DFT results

monoclinic HfO2 [P21/c], Ti on Hf's site, charge -2, spin 1, about C1 symmetry by DD-PBE0 on HSE06 geometries -> total net spin on hafnium atoms 0.12 electrons, total net spin on oxygen atoms 0.28 electrons, total net spin on titanium atoms 1.60 electrons
HZO [Pc, monoclinic], V_Hf, polar orthorhombic phase, alternating Hf/Zr (001) layers, charge state -1, S = 1/2, approximately C1 symmetry by r2SCAN on HSE06 geometries (remark: the state is in doubt) -> total net spin on hafnium atoms 0.01 electrons, total net spin on oxygen atoms 1.00 electrons, total net spin on zirconium atoms 0.00 electrons
hafnium silicate [I4_1/amd, tetragonal], V_O, q = -1, S = 1/2, approximate Cs symmetry by PBEsol on HSE06 geometries (remark: this charge is never the stable one) -> total net spin on hafnium atoms 0.61 electrons, total net spin on oxygen atoms 0.27 electrons, total net spin on silicon atoms 0.12 electrons